DFT results

BaMgO$_2$ in P3$_1$21, trigonal | the RPA on the volume (on r2SCAN's orbitals) | volume in the random-phase approximation: 16.97 Å³ per atom
Cu$_3$Al (121) in Pmmn, orthorhombic | r²SCAN | γ$_{surf}$: 1.62 J/m^2